{"compound": "bare tungsten(110)", "system": "Mo(CO)6 adsorbed on a full inhibitor layer of N,N-dimethylaniline (bound by PhNMe2 → C8H10N* + ½ H2; 2.0 per nm²), 1.48 nm² periodic slab model", "method": "transition-state theory on r2SCAN+rVV10", "remark": "not checked against measurements; with estimated vibrations", "lg(k_des/s⁻¹), molecular desorption, T = 150 °C": 12.6}
{"compound": "surface step BH₂OC(CH₃)(CHC(CH₃)(O))* → BHOC(CH₃)(CHC(CH₃)(O))* + H* on the Cu(111) surface", "method": "harmonic transition-state theory on RPBE//rev-vdW-DF2", "remark": "the reactant is unbound in this method, so this means little", "log₁₀ of the forward rate constant kf (s⁻¹) at 200 °C": 7.8, "log₁₀ of the forward rate constant kf (s⁻¹) at 300 °C": 8.8, "log₁₀ of the forward rate constant kf (s⁻¹) at 400 °C": 9.5}
{"compound": "an isolated pair of neutral Cl and Nb atoms", "system": "lowest electronic state found, head-on collision, by centre-of-mass energy", "method": "scalar-relativistic ωB97M-V", "remark": "not checked against measurements", "closest-approach distance at 1000 eV [angstrom]": 0.544, "closest-approach distance at 3000 eV [angstrom]": 0.3717}
{"compound": "amorphous In-Ga-Zn oxide (In:Ga:Zn = 2:1:2)", "system": "O atom (neighbours Ga at 1.80 Å (which has 4 O), Zn at 1.91 Å (4 O), Zn at 1.94 Å (4 O); 3.54 Å from the defect) at an O vacancy (charge +2; the missing O was bonded to 1 In and 3 Zn; nearest metals Zn at 1.8 Å, Zn at 2.7 Å, In at 3.1 Å, Zn at 3.5 Å and Ga at 3.6 Å)", "method": "LAK with a full core hole on r2SCAN geometries", "remark": "such values missed their lab check; a learned potential made the glass; includes a lasting rearrangement of the glass", "defect-induced shift of the same atom's O K-edge onset [eV]": -0.68, "O K-edge absorption centroid shift relative to the same atom without the defect [eV]": 0.15}
{"compound": "bare Ru(0001)", "system": "Cl atom (in BCl2; bonded to B, and to Ru of the surface; one of 2 alike) of the adsorbed product of the step BCl3 → BCl2* + Cl*, coverage 0.99 per nm²", "method": "r2SCAN+rVV10", "remark": "the product may have lower forms", "interatomic distance between bonded Cl and B atoms [angstrom]": 1.89, "Cl–Ru bond length to the surface [angstrom]": 2.49, "z coordinate relative to the highest non-hydrogen atom of the slab without adsorbate [angstrom]": 2.5}
{"compound": "hydrogenated amorphous silicon carbonitride (SiCN:H) with 39% H", "method": "r2SCAN on r2SCAN+rVV10 cells", "remark": "the glass is a bond-switching model", "static dielectric constant": 4.92, "electronic dielectric constant": 3.31}
{"compound": "gas-phase DEA reaction SiHCl₃ + e⁻ → SiCl₃⁻ + H", "method": "B2GP-PLYP-D3(BJ)//ωB97X-D3(BJ)", "remark": "not checked against measurements", "thermochemical threshold at 0 K [eV]": 0.96}
{"compound": "dissociative attachment process e + RuOBr₃ → Br⁻ + RuOBr₂ in the gas phase", "method": "ωB97M-V//ωB97X-D3(BJ)", "remark": "not checked against measurements; a ground state's spin is unsure", "thermochemical threshold at 0 K [eV]": -1.57}
{"compound": "amorphous InGaZnO4 of low density (5.24 g/cm³)", "system": "O atom (bonded to 1 In and 2 Zn; to 2 In and 2 Zn without the defect; 1.67 Å from the defect) at interstitial H (charge -1; as a hydroxyl; nearest metals Ga at 2.5 Å, Zn at 2.5 Å, In at 2.7 Å, Zn at 3.0 Å and In at 3.1 Å)", "method": "r²SCAN", "remark": "not checked against measurements; a learned potential made the glass; it may ionize in a larger cell; metals trap two of the electrons, and in HSE06 such forms are almost never as stable as charge +1; includes a lasting rearrangement of the glass; without the cell's charged background, about 0.2 eV higher per unit of positive charge; with the core hole its sign may differ", "O 1s BE shift (initial state only) vs. mean O BE of the defect-free film [eV]": -0.40, "initial-state O 1s core-level binding energy shift relative to the same atom in the defect-free structure [eV]": -0.94}
{"compound": "reaction CF₃CH=CF₂(g) + e⁻ → CF₂CHCF₂(g) + F⁺(g) + 2e⁻", "system": "parent molecule: 1,1,3,3,3-pentafluoropropene", "method": "r2SCAN-D4//ωB97X-D3(BJ)", "thermochemical threshold at 0 K [eV]": 22.32}
{"compound": "gas-phase reaction Mg(OiPr)2 → Mg(OH)(OiPr) + propene", "method": "ωB97M(2)//PBE0-D3(BJ)", "remark": "not checked against measurements", "reaction enthalpy at 298 K [kJ/mol]": 58.9}
{"compound": "amorphous InGaO_x (In/Ga = 1/1)", "system": "O atom (bonded to 1 In and 2 Ga; 3.67 Å from the defect) at an O vacancy (charge 0; the missing O was bonded to 1 In and 2 Ga; nearest metals Ga at 1.6 Å, In at 1.6 Å, Ga at 2.7 Å, Ga at 3.0 Å and In at 3.2 Å)", "method": "r²SCAN", "remark": "such values missed their lab check; a learned potential made the glass", "¹⁷O quadrupolar coupling constant C_Q [MHz]": 5.16, "asymmetry parameter of the nuclear quadrupole interaction": 0.24}
{"compound": "P42/nmc tetragonal ZrO₂, Gd on 18.8% of cation sites, compensating O vacancies on 4.69% of O sites", "system": "relaxed lattice parameters and positions (zero stress), one Zr₂₆Gd₆O₆₁ SQS, no configurational averaging", "method": "HSE", "remark": "not checked against measurements; the tetragonal cell is distorted, and is tetragonal only on average; nearer to cubic than to tetragonal; 4f levels left out", "calculated bandgap (counting any defect levels) [eV]": 5.40}
{"compound": "gas-phase reaction TiH(NMe2)3 → Ti(NMe2)2 + HNMe2", "method": "PBE0-D3(BJ)", "remark": "not checked against measurements; the saddle lies below the separated products; the products need a change of spin", "enthalpy of activation at 298 K (one step) [kJ/mol]": 203.3, "activation entropy ΔS‡ at T = 298 K and p = 1 bar for a single step [J/(mol K)]": 16}
{"compound": "wurtzite AlN", "system": "(0001) film at -3% biaxial strain, uniform polarization reversal through the layered hexagonal structure", "method": "GGA-PBEsol", "remark": "not checked against measurements", "polarisation switching barrier [meV per formula unit]": 664.0}
{"compound": "SiO₂-on-silicon system with (111) substrate orientation", "system": "O atom (bonded to 2 Si at 1.62 Å with an angle of 130°; 2.8 Å from the defect's centre; 2.4 Å into the amorphous SiO2 from the interface) at an O vacancy (charge 0; 3.8 Å into the amorphous SiO2 from the interface) in a stack", "method": "r2SCAN ΔSCF on HSE06 geometries", "remark": "atoms' shifts narrowly missed their lab check; one small model of the interface", "ΔEB(O 1s) referenced to the average line position inside the a-SiO₂ layer without the defect [eV]": -0.25}
{"compound": "gas-phase dissociation SiH2(OSiMe3) → SiH(OSiMe3) + H", "method": "ωB97M-V//ωB97X-D3(BJ)", "remark": "not checked against measurements", "bond cleavage energy at 0 K [eV]": 2.28}
{"compound": "reaction Ta((CH3)3CN)(N(CH3)2)3* → Ta(CH3C(CH2)(CH3)N)(N(CH3)2)3* + H* on Al-terminated Al3Ta(110)", "method": "rev-vdW-DF2", "remark": "this method missed its lab check", "reaction barrier measured from the adsorbed reactant [eV]": 1.38, "apparent activation barrier, referenced to the gas-phase reactant [eV]": -1.20}
{"compound": "gaseous IrF", "system": "name: iridium monofluoride", "method": "ωB97M-V without VV10//ωB97X-D3(BJ)", "remark": "not checked against measurements", "orientationally averaged static electronic polarizability [Å³]": 6.17}
{"compound": "aluminium arsenide (AlAs)", "space_group": "F4̄3m, cubic", "system": "(111) coherent twin boundary, ortho-twin", "method": "r²SCAN", "remark": "not checked against measurements", "fault energy per unit area [mJ/m²]": 12.0, "unrelaxed fault energy [mJ/m²]": 12.4}
{"compound": "4H-carborundum", "system": "B substituting for Si paired with O at an interstitial site (B(Si)–Oᵢ), 4H polytype, charge 0, spin 1/2, on the hexagonal site of Si, about C1 symmetry, nucleus: Si with 4 C at 1.87 to 1.89 Å, 4.52 Å from the atom with the most spin", "method": "PBEsol on HSE06 geometries", "remark": "the isotropic part lacks core polarization", "isotropic hyperfine constant a(²⁹Si) [MHz]": -10.8, "²⁹Si anisotropic hyperfine parameter b (with A∥ = a + 2b) [MHz]": -1.69}
{"compound": "amorphous In-Ga-Zn oxide (In:Ga:Zn = 1:1:2)", "system": "O atom (bonded to 1 Ga and 2 Zn; 2.82 Å from the defect) at interstitial H (charge -1; as a hydroxyl; nearest metals Zn at 2.4 Å, Zn at 2.5 Å, In at 2.7 Å, Zn at 2.8 Å and Zn at 3.3 Å)", "method": "r²SCAN", "remark": "such values missed their lab check; a learned potential made the glass; metals trap two of the electrons, and in HSE06 such forms are almost never as stable as charge +1; includes a lasting rearrangement of the glass", "¹⁷O quadrupolar coupling constant C_Q [MHz]": 3.95, "asymmetry parameter of the nuclear quadrupole interaction": 0.36}
{"compound": "fluorosilicate glass (SiOF) with 7% F (modelled as Si36F8O68)", "system": "reaction Si-O + NH3 → Si-NH2 + H-O of one molecule with one Si-O bond, at one 1.61 Å bond picked for a low transition state, with the attacked Si bonded to 1 F and 3 O, and the leaving O to 2 Si at an angle of 135° to the bond", "method": "r2SCAN+rVV10", "remark": "this method missed its lab check on reaction energies; the glass is a bond-switching model", "reaction energy relative to the gas-phase molecule and the pristine glass (negative = exothermic) [eV]": 0.12}
{"compound": "the aqueous cleavage of the Si-N bond of SiF3-NH2 (a cluster model of silicon nitride) by H3PO4", "system": "3 further explicit waters, etchant at 1 mol/L, associative path", "method": "ωB97M-V/SMD//B3LYP-D4", "remark": "this method missed its lab check", "Gibbs free energy of the product complex relative to the separated reactants at 25 °C [kJ/mol]": -73.0}